bixbyite indium oxide, point defect Br_{O}, μ_tot(q = +2) = 1 μB, μ_tot(q = +1) = 0 μB | DFT-r2SCAN (remark: one charge would lose its carrier to a band; the host also self-traps holes; such energies were too low in their lab check) | Franck-Condon photoionization energy for hole release from charge +2 0.72 eV
monoclinic gallium oxide, point defect O_{i}, overall spin moment 0 μB when the defect charge is 0, 1 μB when it is -1, metastable arrangement when it is 0 | HISS (remark: a lower electronic state was found; one charge is never the lowest (negative U); such values missed their lab check) | vertical electron photoionization energy of the defect in charge state -1 4.42 eV
ZB indium phosphide, point defect P_{i}, μ_tot(q = 0) = 1 μB, μ_tot(q = -1) = 0 μB | HISS (remark: such values missed their lab check) | vertical electron photoionization energy of the defect in charge state -1 0.59 eV | vertical emission energy for radiative capture of a hole by the defect in charge state -1 1.14 eV
rutile titanium dioxide (P42/mnm), point defect Au_{Ti}, overall spin moment 1 μB when the defect charge is -2, 0 μB when it is -3, metastable arrangement when it is -2 | DFT-r2SCAN (remark: depends on the cell's size; a lower state was found; such energies were too low in their lab check) | vertical electron photoionization energy of the defect in charge state -3 1.12 eV